DFT results

DFT-PBEsol predicts that Ba₄Zn₂As₃P (Cm, No. 8) (remark: doubtful) has a harmonic mean of the directional hole effective masses of 0.436 m_e. DFT-PBEsol gives BeCd₃TeSe₃ (R3m, No. 160) (remark: doubtful) a harmonic mean of the directional hole effective masses of 0.281 m_e. WC gives In₄GaP₃As₂ (Imm2, No. 44) (remark: doubtful: the gap is so narrow that the bands may be inverted) a harmonic mean of the directional hole effective masses of 0.057 m_e. DFT (r2SCAN) predicts that GaSbO₃ (R3m, No. 160) has a harmonic mean of the directional hole effective masses of 1.596 m_e. DFT-PBEsol predicts that LiNb₃O₈ (Cm, No. 8) (remark: doubtful) has a harmonic mean of the directional hole effective masses of 4.011 m_e. MGGAC predicts that CsCdSb (P6₃/mmc, No. 194) has a harmonic mean of the directional hole effective masses of 0.155 m_e. r²SCAN+D3(BJ) predicts that Hf₂SiGeO₈ (C222, No. 21) (remark: doubtful) has a harmonic mean of the directional hole effective masses of 4.913 m_e. mTASK gives YAgSe2 (P-3m1) a harmonic mean of the directional hole effective masses of 0.370 m_e. DFT (r2SCAN) predicts that InCdGaF₆ (P312, No. 149) has a harmonic mean of the directional hole effective masses of 1.427 m_e. DFT (r2SCAN) gives Ag₂ZnHfTe₄ (I4̄2m, No. 121) a harmonic mean of the directional hole effective masses of 0.888 m_e. DFT (r2SCAN) predicts that KYSeS (C2/m, No. 12) has a harmonic mean of the directional hole effective masses of 0.537 m_e, a largest normal-mode wavenumber at the simulation cell's Brillouin-zone center of 255.4 cm^-1 and an excess enthalpy over a mechanical mixture of P3̄m1 KYS₂ and P3̄m1 KYSe₂ of 6.331 meV atom⁻¹. BEEF-vdW gives B5N2P2As (I-4m2) a harmonic mean of the directional hole effective masses of 0.301 m_e, a shear modulus (VRH average) of 172.2 GPa, a VRH-averaged elastic modulus E of 397.2 GPa, an elastic constant C11 of 434.3 GPa and an elastic constant C12 of 32.26 GPa.